Simulation summary

Os on Zr's site in monoclinic ZrO2 (P21/c) (charge +1, spin 3/2, about C1 symmetry, nucleus: Os with 6 O at 1.90 to 2.04 Å, part of the defect and with the most spin) was studied in DD-PBE0 on HSE06 geometries, where its net spin on the atom (in its Voronoi cell) equals 2.093 electrons.
Within PBEsol, Bi solute at the CSL-matched Cu(111)‖Ti(0001) interface (one solute atom per 0.66 nm², with Ti strained -0.6% and -0.6% to fit a 4:3 surface-cell match at 30° rotation) (remark: the same calculation in r2SCAN missed its lab check; an idealized interface, with no sites tried inside the Ti; the conductor would break within itself first) is found to have a Rice-Wang change in the work of separation per solute atom (negative if embrittling) (solute on the Ti fracture surface) of -2.70 eV.
Within optB88-vdW//rev-vdW-DF2, the reaction chd* → cyclo[CH2CHCHCHCHCH]* + H* on Ru(0001) precovered with 3.1 Me-amd per nm² (1.59 nm² cell, Me-amd: N,N'-dimethylacetamidinate, chd: 1,3-cyclohexadiene) (remark: the same calculation in rev-vdW-DF2 missed its lab check on clean surfaces' barriers) is found to have an activation barrier from the adsorbed reactant of 1.01 eV.
Within r2SCAN on r2SCAN+rVV10 geometries, γ-InSe (R3m) with Zn on 6.25% of the In sites (1.1×10²¹ cm⁻³) (bulk layered crystal, periodic array of neutral dopants, site beside 3 Se and 1 In (in its layer's lower half, along z), at the undoped r2SCAN+rVV10 lattice, site symmetry 3m, no spin-orbit coupling) (remark: the same calculation in HSE06 missed its lab check; another form is close in energy, and other methods may prefer it) is found to have a calculated change in the band gap on doping (between the host-like band edges) of -0.088 eV.
Within r2SCAN-D4//ωB97X-D3(BJ), an intermediate in the gas-phase ligand-exchange reaction RuHCl(CO)3 + AlH3 → RuH2(CO)3 + AlH2Cl (in the singlet state, with the new bonds and those yet to be cleaved) (remark: not checked against measurements) is found to have an enthalpy at 298 K relative to the separated reactants of -223.2 kJ/mol.
Within PBE0-D3(BJ)//ωB97X-D3(BJ), the exchange reaction MoI4(g) + SiH(CH3)3(g) → MoHI3(g) + SiI(CH3)3(g) (remark: not checked against measurements) is found to have a reaction enthalpy at 298 K of 30.5 kJ/mol.
A Be–Sc defect pair (BeAl–ScAl) in wurtzite aluminum nitride (P63mc) (charge +1, spin 1, about C1 symmetry, nucleus: Be with 3 N at 1.67 to 1.71 Å, part of the defect, 2.57 Å from the atom with the most spin) was studied in r2SCAN on HSE06 geometries, where its isotropic ⁹Be hyperfine coupling a equals 4.20 MHz, its axial ⁹Be hyperfine coupling b (A∥ = a + 2b) equals -0.29 MHz, its quadrupole coupling eQVzz/h of ⁹Be equals 1.90 MHz and its net spin on the atom (in its Voronoi cell) equals 0.002 electrons.
The reaction La-O + H2 → La-H + H-O of one molecule with one La-O bond in a-La2O3 (at a typical 2.41 Å bond making La–O–La angles of 104° and 122°, target La bonded to 7 O, leaving O to 3 La) was studied in r2SCAN on r2SCAN+rVV10 geometries (remark: not checked against measurements; a learned potential made the glass; other bonds change too; the search is unsure in glasses with a metal; includes a lasting rearrangement of the glass), where its energy of the molecule beside the bond before it reacts (relative to the free gas and the empty glass) equals 0.62 eV.
Within rev-vdW-DF2, CHCCCHCHO adsorbed on Ir(100) is found to have a net Bader charge on the adsorbate of -0.82 e, a work function change on adsorption (one adsorbate per 1.19 nm²) of -0.65 eV and a highest harmonic wavenumber of the adsorbate of 3133 cm-1.
Within r2SCAN+rVV10 with HSE06 band edges, interstitial Pd in stibnite Sb2S3 (Pnma) (in the growth that favours it most, with chemical potentials relative to the elements of -0.71 eV for Pd) (remark: a lower state may be missing; not checked against measurements) is found to have a formation energy with Fermi level at valence band top (charge -2) of 3.53 eV and a formation energy with Fermi level in mid gap of 1.11 eV.
Within LAK on r2SCAN geometries, an O atom (bonded to 2 Ga and 1 Zn at 1.82 to 1.99 Å) (the higher in coupling of 2 such) in amorphous Ga-Zn oxide (Ga:Zn = 2:1) (defect-free, quenched sample 6) (remark: such values missed their lab check; a learned potential made the glass) is found to have a quadrupole coupling C_Q of ¹⁷O of 5.21 MHz.
Within r2SCAN+rVV10 with HSE06 band edges, interstitial Ru (Ru_i) in zincblende cadmium telluride (remark: a lower state may be missing) is found to have a highest stable charge of 2 e and a lowest stable charge of 0.00 e.
Within LAK on r2SCAN geometries, the 108 O atoms in amorphous oxide of In and Ga in the atomic ratio 1:1 (defect-free, melt-quenched sample 5) (remark: such values missed their lab check; a learned potential made the glass) is found to have a mean size of the quadrupole coupling C_Q of ¹⁷O (over all) of 4.09 MHz, a mean size of the quadrupole coupling C_Q of ¹⁷O (over the 80 bonded to 3 metals) of 4.58 MHz and a mean size of the quadrupole coupling C_Q of ¹⁷O (over the 27 bonded to 4 metals) of 2.72 MHz.
N diffusion along the Σ11 (113)[1-10] symmetric tilt grain boundary in bcc Mo was studied in r2SCAN (remark: this method missed its lab check), where its energy of the substitutional N above the most stable state of N there equals 1.16 eV and its energy of the interstitial N above the most stable state of N there equals 0.00 eV.
Within HSE06, the Ta_W defect in freestanding single-layer 2H-WS2 at +4% biaxial strain (remark: such sites, shapes and spins missed their lab check) is found to have a net spin moment (charge -1) of 0.0 μB, a distance from the Ta atom to its nearest neighbour, S (charge -1) of 2.47 Å and a Bader charge of the Ta atom (charge -1) of 1.90 e.
the breaking of the Ga-O bond in [Ga(OH)3-OSi(OH)3]⁻ (a model cluster for gallium silicate) by H3PO4 in aqueous solution (explicit solvation by 3 further H2O, 1 mol dm⁻³ etchant, mechanism in which the metal first coordinates the new ligand) was studied in B3LYP-D4/C-PCM (remark: this method missed its lab check; the metal has fewer neighbors than in many solids, so may react far more easily than its film; the metal may hold too few waters; ωB97M-V's barriers on metals are below measured ones; forms with a further bridge, which can be much lower, were left out), where its Gibbs energy rise at 25 °C (between the two points that set ωB97M-V's barrier) equals 37.2 kJ/mol.
Within LAK on r2SCAN geometries, an In atom (with a share of the trapped electrons; neighbours O at 2.06, 2.13, 2.19 and 2.28 Å; nearest metal In at 2.78 Å; 1.75 Å from the defect) at an O vacancy holding one H (charge -1; as H on metal; the missing O was bonded to 3 In; nearest metals In at 1.7 Å, In at 1.9 Å, In at 2.2 Å, In at 3.3 Å and In at 3.7 Å) in amorphous In-Zn oxide (In:Zn = 2:1) (remark: such values missed their lab check, which had only other elements; a learned potential made the glass; it may ionize in a larger cell; metals trap two of the electrons, and in HSE06 such forms are almost never as stable as charge +1; the sign means little, as η is near 1) is found to have a quadrupole coupling C_Q of ¹¹⁵In of -135 MHz and a field-gradient asymmetry η of 0.94.
Within DD-r2SCAN, substitutional Ir on the Ge site (IrGe) in tetragonal germania (μ_tot(q = +1) = 2 μB, μ_tot(q = 0) = 1 μB) (remark: such values missed their lab check) is found to have a vertical emission energy if radiative (electron capture at charge +1) of 2.30 eV, a vertical photoionization energy (electron release from charge 0) of 3.83 eV, a vertical emission energy if radiative (hole capture at charge 0) of 1.17 eV and a vertical photoionization energy (hole release from charge +1) of 2.70 eV.
The 60 In atoms in amorphous oxide of In and Zn in the atomic ratio 5:1 (defect-free, melt-quenched sample 3) was studied in LAK on r2SCAN geometries (remark: such values missed their lab check, which had only other elements; a learned potential made the glass), where its mean size of the quadrupole coupling C_Q of ¹¹⁵In (over all) equals 208 MHz, its mean size of the quadrupole coupling C_Q of ¹¹⁵In (over the 28 bonded to 5 O) equals 210 MHz and its mean size of the quadrupole coupling C_Q of ¹¹⁵In (over the 30 bonded to 6 O) equals 201 MHz.
The etch step CCl4(g) → CCl3 (near the surface, with no covalent bond to it) + Cl (on 1 Sn), where the CCl3 is held as a cation (CCl4 breaking its C-Cl bond) on pristine rutile SnO2(110) (simulation cell of 1.29 nm²) was studied in HSE06-D3(BJ)//r2SCAN+rVV10 (remark: not checked against measurements; sensitive to the slab's thickness; the product is barely a minimum), where its reaction energy (from the separated reactants to the product) equals -0.37 eV.
Within binary-encounter-Bethe (BEB) theory on G0W0 levels//ωB97X-D3(BJ), gaseous LaCl3(NH3) (name: amminetrichlorolanthanum) (remark: not checked against measurements) is found to have a peak total electron-impact ionization cross section of 19.4 Å² and an electron energy at the peak of the ionization cross section of 67 eV.
Interstitial Zn (Zn_i) in cubic Al4Sb3As (P-43m) (chemically ordered alloy, growth conditions giving the lowest formation energy, Δμ(Zn) = 0 eV with respect to elemental Zn) was studied in r2SCAN+rVV10 with HSE06 band edges (remark: a lower state may be missing; not checked against measurements), where its formation energy with Fermi level at valence band top (charge +2) equals 0.54 eV, its formation energy with Fermi level at valence band top (charge +1) equals 0.78 eV, its formation energy with Fermi level at valence band top (charge 0) equals 1.54 eV and its formation energy with Fermi level in mid gap equals 1.49 eV.
Within r2SCAN on HSE06 geometries, Nb on Hf's site next to a vacancy of O in monoclinic HfO2 (P21/c) (charge -1, spin 1, on the O site with 4 Hf at a mean 2.20 Å, about C1 symmetry, nucleus: Hf with 7 O at 2.04 to 2.28 Å, 3.32 Å from the atom with the most spin) (remark: hardly checked against measurements for such a metal; the isotropic part lacks core polarization) is found to have an isotropic ¹⁷⁷Hf hyperfine coupling a of 5.04 MHz and an axial ¹⁷⁷Hf hyperfine coupling b (A∥ = a + 2b) of -0.19 MHz.
Within PBE0-D3(BJ) on r2SCAN+rVV10 geometries, the reaction C=C + HBr → C(Br)-CH of one molecule with one C=C bond in hydrogenated amorphous carbon with 36 atomic percent hydrogen (simulated as C96H54) (at one 1.34 Å bond picked as typical, with the attacked C bonded to 1 H and 2 C, and the double bond's other C to 3 C at angles of 114° and 123° to the bond) (remark: barely checked against measurements; the glass is a bond-switching model; probably about 0.2 eV too low, to judge by coupled cluster on molecules; the highest of 2 saddles) is found to have a transition-state energy (relative to the free gas and the empty glass) of 1.60 eV.